First-principles data

## ZnRhF5 in C2/c, In on Zn's site
r2SCAN with HSE06 band edges results
remark: further charges may be stable
trap level E_t − E_v (1+/0): 2.00 eV
trap depth E_c − E_t (1+/0): 1.23 eV

## β-zirconium nitride bromide, Gd(Zr) center
HSE06 results
remark: 4f levels left out
trap level E_t − E_v (1+/0): 0.05 eV
trap depth E_c − E_t (1+/0): 2.31 eV
trap level E_t − E_v (0/1-): 0.12 eV
trap depth E_c − E_t (0/1-): 2.25 eV

## Pt₃Ta₂Se₈ in Pbam, Eu(Pt) center, on the 2a site, fractional coordinates 0, 0, 0
r2SCAN with HSE06 band edges results
trap level E_t − E_v (1+/0): 0.71 eV
trap depth E_c − E_t (1+/0): 0.46 eV

## Ag2SnTeSe2 in Cmc21, Sn on Ag's site
r2SCAN+rVV10 with HSE06 band edges results
remark: further charges may be stable
trap level E_t − E_v (1+/0): 0.74 eV
trap depth E_c − E_t (1+/0): 0.01 eV

## orthorhombic silicon(IV) sulfide, Al(Si) center
HSE06 results
trap level E_t − E_v (0/1-): 0.74 eV
trap depth E_c − E_t (0/1-): 3.10 eV

## X2-yttrium oxyorthosilicate, Yᵢ center
r2SCAN with HSE06 band edges results
remark: further charges may be stable
trap level E_t − E_v (3+/2+): 4.83 eV
trap depth E_c − E_t (3+/2+): 1.67 eV
trap level E_t − E_v (2+/1+): 5.17 eV
trap depth E_c − E_t (2+/1+): 1.34 eV

## wurtzite AlN in P63mc, O on N's site next to Zn on Al's site
PBE0 results
remark: at or just beyond a band edge in HSE06
trap level E_t − E_v (0/2-): 6.00 eV
trap depth E_c − E_t (0/2-): 0.32 eV

## Mg2HgZnS4 in I-42m, Hg vacancy
r2SCAN with HSE06 band edges results
trap level E_t − E_v (3+/2+): 0.10 eV
trap depth E_c − E_t (3+/2+): 2.69 eV
trap level E_t − E_v (1-/2-): 1.62 eV
trap depth E_c − E_t (1-/2-): 1.17 eV